{"formula": "Mo(110) with 3.6 F/nm² on the terrace", "case": "etch step *MoOF3 + *F → MoOF4(g) (the Mo is an adatom, and takes F from the terrace), in-plane supercell area: 1.12 nm2", "xc": "r2SCAN+rVV10", "remark": "other bonds change too; the saddle may be that of another motion", "r(Mo-F) at the TS, bond formed [Å]": 1.88, "r‡(Mo-F), shorter of two cleaved bonds [Å]": 3.63, "r‡(Mo-F), longer of two cleaved bonds [Å]": 4.99, "ν_imag of the transition state (lower bound) [1/cm]": 35}